{"formula": "clean Si(001)-2×1 whose outermost atomic layer is As", "case": "neutral Sb atom on Si's site, 2.36 nm² cell", "xc": "r²SCAN+rVV10", "mean Sb–host bond distance with Sb in the 2nd atomic layer [angstrom]": 2.69, "average Sb–host bond length, third atomic layer, between dimer rows [angstrom]": 2.61, "average length of the Sb–host bonds in the fourth atomic layer, in the trough between dimer rows [angstrom]": 2.59, "mean Sb–host bond length in the fourth atomic layer (under a dimer row) [angstrom]": 2.54, "mean bond length ⟨d(Sb–host)⟩ for Sb at a site in the 6th atomic layer [angstrom]": 2.56, "mean host–Sb bond length for substitutional Sb in the ninth atomic layer [angstrom]": 2.56}